Simulation summary

formula; symmetry; functional; ΔH_f [eV per atom]
Na2Sr6Ir; Fm-3m; r2SCAN+rVV10; -0.09
cubic Sr4Os6O19; I23, no. 197; r²SCAN; -1.81
Zn2SnGeN4; Pmn21; HSE; -0.11
Hf3ZrO8; P1; r²SCAN; -3.77
orthorhombic CaSc2S4; Pnma, no. 62; r²SCAN; -2.28
monoclinic CuHg2Se3; Cc, no. 9; r²SCAN; -0.20
trigonal BaCu2GeS4; P3121, no. 152; HSE; -0.98
Ca2Ni3O8; C2/m; r²SCAN; -1.70
rhombohedral Bi2GeSe4; R-3m, no. 166; r2SCAN+D4; -0.35
monoclinic Nb4MoSe2S2; C2/m, no. 12; r²SCAN; -0.82
monoclinic Fe3CrV4O16; C2, no. 5; r2SCAN+U; -2.13
triclinic Sn3WO6; P1, no. 1; r²SCAN; -1.68
orthorhombic SrCaSi; Pnma, no. 62; r2SCAN+U; -0.55
rhombohedral Ba2NF; R-3m, no. 166; r²SCAN; -1.91
wurtzite-stannite Ag2HgGeS4; -; r2SCAN+rVV10; -0.28
tetragonal CaAg4Ga2; P42/mnm, no. 136; r²SCAN; -0.21